Simulation summary

## Na4NiO4 (C2/m)
DFT-PBEsol results
formation energy: -1.17 eV per atom

## CBrN (I4mm, #107)
N12 results
remark: doubtful: it includes the strain energy of another functional's geometry
formation energy: 0.45 eV per atom
experimental value: CBrN (Pmmn): formation enthalpy 0.4854 eV/atom (298 K)

## ordered W0.25Mo0.75SSe0.5Te0.5 (P3m1, #156), P3m1 order with 4% unlike pairs
vdW-DF-cx results
remark: doubtful: it includes the strain energy of another functional's geometry
formation energy: -0.69 eV per atom

## Ni3BaO4 (Cmmm, #65)
DFT-PBEsol results
remark: not the ground state
formation energy: -1.27 eV per atom

## Ga8C4S2TeSe (Imm2)
DFT-HSE06 results
remark: doubtful: it includes the strain energy of another functional's geometry
formation energy: 0.39 eV per atom

## Rh5Pd2Zn (I4/mmm)
MACE-MPA-0 (machine-learned potential) results
formation energy: -0.02 eV per atom

## MgCd5Se2Te4 (P3m1)
DFT-PBEsol results
formation energy: -0.50 eV per atom

## ordered PbSnAs0.5Sb1.5 (C2/m, #12)
PET-OMAD-S (machine-learned potential) results
formation energy: 0.01 eV per atom

## ordered AgBa0.5Sr0.25Ca0.25Bi (C2/m, #12)
AM05 results
remark: doubtful: it includes the strain energy of another functional's geometry
formation energy: -0.63 eV per atom

## LiSc2CSn (P4/mmm, #123)
PET-OMAD-S (machine-learned potential) results
formation energy: -0.51 eV per atom

## Ni3CoSi2 (P-6m2, #187)
DFT-PBEsol results
formation energy: -0.56 eV per atom

## cesium hexafluororhenate(IV) (P-3m1, #164)
SevenNet-0+D3(BJ) (machine-learned potential) results
formation energy: -2.50 eV per atom

## In2B2Al3P7 (R3m)
DFT-PBEsol results
formation energy: -0.13 eV per atom

## Bi2CN2O2 (P-3m1, #164)
RPA@r2SCAN results
remark: doubtful: it includes the strain energy of another functional's geometry
formation energy: -0.44 eV per atom

## CuPd2Hf (P4/mmm, #123)
DFT-HSE06 results
remark: doubtful: it includes the strain energy of another functional's geometry
formation energy: -0.58 eV per atom

## AuAgCu6In4 (P3m1)
MACE-MPA-0 (machine-learned potential) results
formation energy: 0.06 eV per atom